Calculated properties

OH-terminated SiO2(101) (α-cristobalite, single silanols, 4.9 OH nm⁻²), etch step (*O)3Si(SH) + HF(g) → (*O)3SiF + H2S(g) (HF replacing SH), computational cell spanning 1.63 nm² in the surface plane
functional: transition-state theory on r2SCAN+rVV10
remark: this method missed its lab check on barriers
log10 of the rate of crossing the barrier in s⁻¹ (from the gas at 1 Torr, per free site, 25 °C): -11.5
log10 of the rate of crossing the barrier in s⁻¹ (from the gas at 1 Torr, per free site, 250 °C): -5.4
log10 of the rate of crossing the barrier in s⁻¹ (from the gas at 1 Torr, per free site, 600 °C): -2.0
log10 of the rate constant of crossing the barrier in s⁻¹ (from the adsorbed state, 25 °C): -10.5
log10 of the rate constant of crossing the barrier in s⁻¹ (from the adsorbed state, 250 °C): -0.7
log10 of the rate constant of crossing the barrier in s⁻¹ (from the adsorbed state, 600 °C): 4.5

F-covered monoclinic ZrO2(-111), 18.0 F atoms/nm², reaction Zr* + 4 F* + 4 Si(CH3)3(OCH3)(g) → Zr vacancy + Zr(OCH3)4(g) + 4 SiF(CH3)3(g) at a top Zr atom (originally bonded to already come out onto the surface, 6.4 Å from its site, and has 6 F), rebuilt surface, 1.33 nm² simulation cell
functional: RPBE//r2SCAN+rVV10
remark: r2SCAN+rVV10 missed its lab check on which materials etch; the surface has many rebuilt forms, and lower ones may exist; the surface is metastable, as it has a lower form
overall reaction energy per atom removed: 0.57 eV

boron–bismuth neutral-atom pair in isolation, lowest state found, classical two-body scattering using the repulsive portion of V(R), COM collision energy
functional: scalar-relativistic r2SCAN
remark: not checked against measurements
momentum-transfer cross section (at 100 eV): 2.93 Å²
momentum-transfer cross section (at 300 eV): 1.68 Å²
momentum-transfer cross section (at 1000 eV): 0.813 Å²
momentum-transfer cross section (at 3000 eV): 0.366 Å²

monoclinic (P21/c) ZrO2 with Sc on 18.8% of the cation sites and compensating vacancies on 4.69% of the O sites, stress-free, one quasi-random Zr26Sc6O61 cell
functional: HSE06
remark: not checked against measurements
calculated band gap (counting any defect levels): 5.35 eV

interstitial O in amorphous In-Ga oxide (In:Ga = 2:1), at a site where it rests at charge 0 as a peroxide ion, with O bonded to Ga at 2.14 Å, In at 2.24 Å, In at 2.44 Å, and O bonded to Ga at 2.05 Å, In at 2.23 Å, In at 2.40 Å, In at 2.63 Å, Fermi level at the conduction band minimum, against ½O2
functional: HISS
remark: a learned potential made the glass; not checked against measurements, and a related check on crystals missed; a single hole may be bound too weakly; one site in one model
formation energy (charge -1): -0.11 eV

tungsten disilicide (space group I4/mmm), Cu_Si
functional: RPBE on r2SCAN geometries
remark: not checked against measurements; may not be converged with the cell's size
solution energy (against bulk Cu and bulk Si): 1.01 eV

Zn/Ta co-substituted anatase TiO2 with 2 Zn and 4 Ta on the Ti sublattice per 12 f.u., lowest-energy config. found, stress = 0, SG P-1
functional: r2SCAN+rVV10
remark: not checked against measurements
largest displacement of O from its ideal site: 0.17 Å

SiO2 on strained Si0.75Ge0.25(001), lattice-matched in-plane to Si, Si dangling bond (backed by two Si and one Ge, a centre of the Pb family) near the interface, 0.9 Å into the Si0.75Ge0.25 from interface 1, total charge +1, reaction: Si-H + H on an anion → bare Si + H2
functional: HSE06
remark: one path at one site in one model; an end point may not be fully relaxed; this method missed its lab check
energy of the transition state relative to the neutral dangling bond alone, H2 in the gas and a hole at the valence edge of Si0.75Ge0.25: 0.39 eV
energy of the final state relative to the neutral dangling bond alone, H2 in the gas and a hole at the valence edge of Si0.75Ge0.25: 0.25 eV